[r2SCAN] H2Ba2SOI2 in Cm: electron effective mass = 0.80 m_e